DFT results

Ti2AgHg (space group P4/nmm) was studied in r²SCAN, where its largest atomic moment equals 1.06 μB, its magnetisation equals 0.00 T, its size of the spin polarisation at Fermi level equals 0.00 % and its lead of parallel spins over the best other order equals -12.6 meV per magnetic atom.